Simulation summary

Formula & Space group & Case & Theory & Remark & Result \\
\hline
Au₅CoIn₂ & Pmm2 & - & r2SCAN & - & volume 17.7 Å3/atom \\
IrRu₃ & Immm & - & r2SCAN & - & ΔEf 0.49 eV atom⁻¹ \\
WTa5Ti2 & P-4m2 & - & EAM (force field) & - & B0 166 GPa \\
CoNi₄Sc & F4̄3m & - & LDA & - & total magnetic moment per atom 0.47 μB per atom \\
Al₃Ru₅ & Cmmm & - & r2SCAN & - & total magnetic moment per atom 0.00 μB per atom \\
Nb6V & C2/m & - & PET-OMat-S (machine-learned potential) & - & volume 17.7 Å3/atom \\
C₁₀H₁₀F₆IN₂P & C2/m & - & HSE06+D3(BJ) & doubtful & directional harmonic mean hole mass ⟨1/mh*⟩⁻¹ 1.595 m_0 \\
PtSe₃TeV & Pm & - & TASK & - & total magnetic moment per atom 0.16 μB per atom \\
Si₅Sn & Cmmm & - & MACE-MPA-0 (machine-learned potential) & doubtful: it relaxed to a cell whose proportions differ from the given one's by over 8% & ΔEf 0.50 eV atom⁻¹ \\
Ta2NbW8 & C2/m & at 1.5 GPa & PBEsol & - & volume 16.1 Å3/atom \\
Ag₃KRb₂Sb₂ & R3̄m & - & PET-OMat-S (machine-learned potential) & - & arithmetic mean of the Voigt and Reuss shear moduli 4.58 GPa; Young's modulus (Voigt–Reuss–Hill average) 12.57 GPa; C11 25.63 GPa; C12 8.63 GPa; C13 12.29 GPa; C33 32.23 GPa \\
AuPdV & Pmmm & uniaxially strained by +1% along [001] & r2SCAN & - & volume 15.0 Å3/atom \\
MgCo4Zn3 & P4/mmm & - & HSE06 & - & theoretical band gap 0.00 eV \\
magnesium methanide & Fm3̄m & - & PBEsol & doubtful & directional harmonic mean hole mass ⟨1/mh*⟩⁻¹ 0.339 m_0 \\
Hf3PtSe8 & P-3m1 & -4.5% biaxial strain in the (0001) plane & HSE06+D3(BJ) & - & theoretical minimum direct energy gap 1.723 eV \\
BaCu₂Pb₂Y & P3̄m1 & - & PBEsol & - & ΔEf -0.39 eV atom⁻¹ \\